AgPd2Sb, (110)-oriented film, ca. 9 Å thick, in the ordered crystal's own setting, outermost Ag sites occupied by Li by HSE06 (remark: doubtful) → density of states within about 0.2 eV of the Fermi level 0.304 states/eV per atom
tetragonal Rh4IrNb5(101) slab (P4/mmm), t_film = 11.2 Å by HISS → density of states within about 0.2 eV of the Fermi level 0.536 states/eV per atom